Calculated properties

Formula  Functional  Work of separation [J/m²]
high-k/metal gate stack of TiN, 1.8 nm HfO<sub>2</sub> and 0.7 nm interfacial SiO<sub>2</sub> with 1 Al at the cap plane, 3 atom(s) missing from the O plane and 4 missing from the contact plane  PBE  9.30